Computed values

r2SCAN+D3(BJ) gives ZrTaNbWS$_8$ in No. 8 a ΔE$_f$ of -1.23 eV per atom. LDA predicts that AgAlSTe in No. 24 (remark: doubtful: it includes the strain energy of another functional's geometry) has a ΔE$_f$ of -0.52 eV per atom. LDA gives a two-dimensional (2D) nanosheet of GeBiSbSe$_4$ (remark: doubtful: it includes the strain energy of another functional's geometry) a ΔE$_f$ of -0.21 eV per atom. r²SCAN predicts that V$_2$W$_5$ in No. 12 has a ΔE$_f$ of -0.09 eV per atom. PET-OMAD-S (machine-learned potential) gives Al$_2$B$_2$N$_3$As in No. 156 (remark: doubtful: it includes the strain energy of another functional's geometry) a ΔE$_f$ of -0.34 eV per atom. r²SCAN predicts that Ti$_2$SiC MAX phase has a ΔE$_f$ of -0.89 eV per atom. PET-OMAD-S (machine-learned potential) gives YScTl$_2$S$_4$ in No. 10 a ΔE$_f$ of -1.46 eV per atom. LDA gives LaMn2 in Fd-3m (remark: not the ground state; doubtful) a ΔE$_f$ of 0.34 eV per atom.